Simulation summary

α-GaN, gallium-site osmium, charge +3, spin 1, about C3v symmetry, nucleus: Ga with 4 N at 1.91 to 2.09 Å, 3.24 Å from the atom with the most spin, mean of 3 alike by DD-PBE0 on HSE06 geometries → C$_{Q}$(⁶⁹Ga) 46.4 MHz, integrated spin magnetization in the atom's Voronoi volume 0.014 electrons